Computed values

[PET-OMat-S+D3(BJ) (machine-learned potential)] tetragonal lanthanum oxide iodide [P4/nmm], neutral lanthanum monovacancy, 24-site supercell, all Δμ = 0 relative to the elemental phases: E_f = 11.7 eV